DFT results

When IrCuHgGa (space group I-4m2) is calculated with PET-MAD-S 1.6 (machine-learned potential) (remark: doubtful: it relaxed to a cell whose proportions differ from the given one's by over 8%), the formation energy is 0.07 eV per atom. We ran WC on MgZrPd2 (space group P6_3/mmc) and found that its formation energy is -0.65 eV per atom. We ran PET-OMat-S (machine-learned potential) on FeCoPI (space group Pmm2) (remark: doubtful: it includes the strain energy of another functional's geometry) and found that its formation energy is -0.04 eV per atom. When Ca2BiI (space group P3m1) is calculated with PET-OMat-S+D3(BJ) (machine-learned potential), the formation energy is -1.21 eV per atom. When TiCr2 (space group Fd-3m) is calculated with DFT-PBEsol, the formation energy is -0.12 eV per atom. When Al5P2AsSb2 (space group Cc) is calculated with DFT-HSE06, the formation energy is -0.49 eV per atom. When In8GaSi (space group P1) is calculated with PET-OMAD-S (machine-learned potential), the formation energy is 0.10 eV per atom. When Rb2Na2AuBr2Cl (space group P2/m) is calculated with DFT-r2SCAN, the formation energy is -1.50 eV per atom.